Computed values

MoOF₄ adsorbed on Mo(110) with a precoverage of 10.7 NH nm⁻², 1.12 nm² of surface per periodic cell by RPBE//rev-vdW-DF2 (remark: the same calculation in rev-vdW-DF2 missed its lab check on clean surfaces) => adsorption energy E_ads (negative = bound) -0.71 eV
hexafluorobutadiene adsorbed on chlorinated rutile TiO2(110), with 2.6 terminal Cl and 2.6 bridging Cl per nm², molecularly adsorbed at 0.87 per nm² by RPBE-D3//r2SCAN+rVV10 (remark: not checked against measurements; depends on the slab's thickness) => adsorption energy (negative if bound) -0.43 eV
NiCp(NO) adsorbed on Ni-terminated δ-Ni2Si(100) (axes b < a < c) precovered with 13.4 Si per nm², 1.05 nm² cell by RPBE//rev-vdW-DF2 (remark: the same calculation in rev-vdW-DF2 missed its lab check on clean surfaces; an adsorbed state may be short-lived) => adsorption energy E_ads (negative = bound) -1.23 eV
CH₃NC(CH₃)NCH₂ on Si/Ru(10-15) at an Si precoverage of 17.7 atoms/nm², 1.35 nm² of surface per periodic cell by r2SCAN+rVV10//rev-vdW-DF2 (remark: the same calculation in rev-vdW-DF2 missed its lab check on clean surfaces; an adsorbed state may be short-lived; the layer is metastable) => adsorption energy E_ads (negative = bound) -4.08 eV, change in adsorbate binding energy from the clean surface (positive = weakened, negative = strengthened) 0.04 eV
RuO₄ on OH/H-terminated Ge(100)-(2×1), one of each per dimer, with the OH groups all on one side of the dimer row, molecularly adsorbed at 0.78 per nm² by RPBE-D3//r2SCAN+rVV10 (remark: not checked against measurements; the gap nearly closes, so it's sensitive to the cell and method; at best metastable, as a reacted form is lower in r2SCAN+rVV10) => adsorption energy (negative if bound) -0.74 eV
SiH₃Cl* on Si-terminated tetragonal WSi₂(112) with O* preadsorbed at 12.9 nm⁻², 1.24 nm² of surface per periodic cell by rev-vdW-DF2 (remark: this method missed its lab check on clean surfaces; the surface itself rearranges; it may split as it lands; may include a further rebuilding of the surface) => adsorption energy E_ads (negative = bound) -0.49 eV
Ta(NMe2)5 adsorbed on chlorinated monoclinic HfO2(-111), with 2.3 terminal Cl and 6.9 bridging Cl per nm², molecularly adsorbed at 0.76 per nm² by rev-vdW-DF2//r2SCAN+rVV10 (remark: not checked against measurements) => adsorption energy (negative if bound) -0.65 eV
Al(C2H5)2(EtCp) adsorbed on Al-terminated Ni2Al3(10-11) by rev-vdW-DF2 (remark: this method missed its lab check; an adsorbate's ring lies on the surface, and has nearly left its metal) => adsorption energy E_ads (negative = bound) -2.12 eV, formation energy referenced to solid Al and gas-phase CH₄ and H₂ 7.60 eV
GaMe3 adsorbed on fluorinated hexagonal La2O3(0001), with 15.0 F per nm², molecularly adsorbed at 0.83 per nm² by RPBE-D3//r2SCAN+rVV10 (remark: not checked against measurements; one of several forms of this termination; the surface is metastable, as it has a lower form) => adsorption energy (negative if bound) -0.65 eV
SiF₄ adsorbed on a bare In₀.₅Ga₀.₅As(110) slab, molecularly adsorbed at 0.69 per nm² by RPBE-D3//r2SCAN+rVV10 (remark: the same calculation in r2SCAN+rVV10 missed its lab check; the alloy is an ordered stand-in) => adsorption energy (negative if bound) -0.25 eV
SiH₂Cl₂/monoclinic ZrO₂(001) adsorption system, bare surface, molecularly adsorbed at 0.93 per nm² by ωB97M-V//r2SCAN+rVV10 (remark: not checked against measurements; the surface is metastable, as it has a lower form; at best metastable, as a reacted form is lower in r2SCAN+rVV10; a bond of the surface opens) => adsorption energy (negative if bound) -2.39 eV
EtSH adsorbed on amorphous Si3N4 with 4.3 F and 4.3 NH per nm², molecularly adsorbed at 0.86 per nm² by RPBE-D3//r2SCAN+rVV10 (remark: not checked against measurements; one small patch, and a learned potential made the glass; the surface is metastable, as it has a lower form) => adsorption energy (negative if bound) -0.54 eV
Sc(N(CH3)2)3 adsorbed on Al/Sc-terminated Al3Sc(111) precovered with 10.3 H per nm², 2.03 nm² of surface per periodic cell by rev-vdW-DF2 (remark: this method missed its lab check on clean surfaces; the surface itself rearranges) => adsorption energy E_ads (negative = bound) -2.14 eV, change in adsorbate binding energy from the clean surface (positive = weakened, negative = strengthened) 0.62 eV
PH₃ adsorbed on the (110) facet of Mo₅Si₃ with Si as the terminating layer by rev-vdW-DF2 (remark: this method missed its lab check) => adsorption energy E_ads (negative = bound) -1.40 eV
HCl adsorbed on Si-terminated NiSi2(111) precovered with 5.2 Cl per nm², 1.15 nm² cell by optB88-vdW//rev-vdW-DF2 (remark: the same calculation in rev-vdW-DF2 missed its lab check on clean surfaces) => adsorption energy E_ads (negative = bound) -0.38 eV, change in adsorbate binding energy from the clean surface (positive = weakened, negative = strengthened) -0.16 eV
CF/c-TaN(100), clean surface, distorted, molecularly adsorbed at 0.65 per nm² by vdW-DF2 (remark: the same calculation in r2SCAN+rVV10 missed its lab check; the clean slab has a lower form in this method; distant slab atoms move, so it may depend on the cell's size; the thin slab distorts; the surface is metastable, as it has a lower form; at best metastable, as a reacted form is lower in r2SCAN+rVV10) => adsorption energy (negative if bound) -3.30 eV
CuI adsorbed on Al-terminated θ-CuAl2(001) precovered with 15.7 Al per nm², 1.46 nm² cell by RPBE//rev-vdW-DF2 (remark: the same calculation in rev-vdW-DF2 missed its lab check on clean surfaces; the surface itself rearranges; it may split as it lands) => adsorption energy E_ads (negative = bound) -2.69 eV, change in adsorbate binding energy from the clean surface (positive = weakened, negative = strengthened) -0.13 eV
SiCl₄* on acac-precovered CoSi(100) (mixed Co–Si termination, 2.6 acac ligands/nm²), 1.56 nm² cell, acac: acetylacetonate by rev-vdW-DF2 (remark: this method missed its lab check on clean surfaces) => adsorption energy E_ads (negative = bound) -0.43 eV
CHF3 adsorbed on bare InP(110), coverage 0.68 per nm², intact by rev-vdW-DF2//r2SCAN+rVV10 (remark: the same calculation in r2SCAN+rVV10 missed its lab check) => adsorption energy (negative if bound) -0.25 eV
pyridine adsorbed on GaN(0001), with H on three in four of the top Ga atoms, molecularly adsorbed at 0.95 per nm² by ωB97M-V//r2SCAN+rVV10 (remark: not checked against measurements; the slab has an unscreened polarization field; at best metastable, as a reacted form is lower in r2SCAN+rVV10; a bond of the surface opens) => adsorption energy (negative if bound) -1.75 eV
HBr adsorbed on fluorinated α-Al2O3(0001), with 5.1 terminal F and 5.1 bridging F per nm², coverage 0.73 per nm², intact by r2SCAN+rVV10 in VASP (remark: not checked against measurements) => adsorption energy (negative if bound) -0.41 eV
CH₃CH₂I adsorbed on the (111) face of rhodium with an existing adlayer of 1.9 EtCp/nm², 1.57 nm² of surface per periodic cell by r2SCAN+rVV10//rev-vdW-DF2 (remark: the same calculation in rev-vdW-DF2 missed its lab check on clean surfaces; the slab's lower magnetic state isn't used) => adsorption energy E_ads (negative = bound) -1.28 eV
GaMe3 adsorbed on bare Au(111), coverage 0.86 per nm², intact by r2SCAN+rVV10 (remark: this method missed its lab check; the real surface's reconstruction is left out; at best metastable, as a reacted form is lower in r2SCAN+rVV10) => adsorption energy (negative if bound) -0.83 eV
SiF₂I₂/Ti₅Si₃(0001) with mixed Si/Ti termination by rev-vdW-DF2 (remark: this method missed its lab check; the program warned about an electronic state; an adsorbate has partly split) => adsorption energy E_ads (negative = bound) -2.69 eV, energy of formation from HF(g), SiH₄(g), HI(g) and H₂(g) -6.45 eV
CH₃Br on aluminum-terminated D0₂₃-structured ZrAl₃(110) by RPBE//rev-vdW-DF2 (remark: the same calculation in rev-vdW-DF2 missed its lab check) => adsorption energy E_ads (negative = bound) -0.02 eV, formation energy w.r.t. CH₄(g) + HBr(g) + H₂(g) 0.82 eV
RhCl(CO)₂/RhSi(011) (MnP-type, b < a < c setting, Si-terminated) with 12.6 H/nm² preadsorbed, 1.58 nm² of surface per periodic cell by optB88-vdW//rev-vdW-DF2 (remark: the same calculation in rev-vdW-DF2 missed its lab check on clean surfaces; the layer rearranges into a higher form than its reference, and a lower one may exist; it may split as it lands) => adsorption energy E_ads (negative = bound) -2.28 eV, change in adsorbate binding energy from the clean surface (positive = weakened, negative = strengthened) 1.17 eV
Hf(NMe2)4 adsorbed on bare Re(0001), coverage 0.95 per nm², intact by rev-vdW-DF2 (remark: the same calculation in r2SCAN+rVV10 missed its lab check) => adsorption energy (negative if bound) -3.33 eV
SiHMe3 adsorbed on hydroxylated rutile SnO2(110), with 4.7 terminal OH and 4.7 bridging OH per nm², molecularly adsorbed at 0.78 per nm² by ωB97M-V//r2SCAN+rVV10 (remark: not checked against measurements; depends on the slab's thickness; at best metastable, as a reacted form is lower in r2SCAN+rVV10) => adsorption energy (negative if bound) -0.45 eV
Ta(NtBu)(NEt2)3 adsorbed on bare bixbyite In2O3(111), molecularly adsorbed at 0.56 per nm² by r2SCAN+rVV10 (remark: not checked against measurements) => adsorption energy (negative if bound) -2.64 eV
Zr(NMe2)4 adsorbed on a free monolayer of h-BN, molecularly adsorbed at 0.74 per nm² by HSE06-D3//r2SCAN+rVV10 (remark: not checked against measurements) => adsorption energy (negative if bound) -0.74 eV
TaCl₄ adsorbed on the Al-terminated Al₃Ta(110) surface pre-covered by 4.3 I nm⁻², 1.4 nm² of surface per periodic cell by RPBE//rev-vdW-DF2 (remark: the same calculation in rev-vdW-DF2 missed its lab check on clean surfaces; the layer rearranges into a higher form than its reference, and a lower one may exist; an adsorbed state may be short-lived) => adsorption energy E_ads (negative = bound) 0.88 eV
SiMe3(NMe2) adsorbed on GaAs(100)-(2×2), ending in As dimers with one H each, molecularly adsorbed at 0.78 per nm² by rev-vdW-DF2//r2SCAN+rVV10 (remark: not checked against measurements; at best metastable, as a reacted form is lower in r2SCAN+rVV10) => adsorption energy (negative if bound) -0.58 eV